First-principles data

formula	space group	system	theory	result
(100) tetragonal IrSi3U surface	I4mm	thickness t = 4.1 Å	MS0	magnetic moment 0.45 Bohr magnetons per atom
(110) tetragonal IrNi5Zn4 surface	P4/mmm	thickness t = 3.7 Å	PBEsol	electronic density of states near the Fermi level (within about 0.2 eV) 0.964 states/eV per atom
monoclinic AlInLa2Se4	Pm	-	r2SCAN0	calculated energy band gap 1.34 eV
(100) monoclinic Mg2N2Zn surface	C2/m	thickness t = 18.5 Å	PBEsol	calculated energy band gap 0.69 eV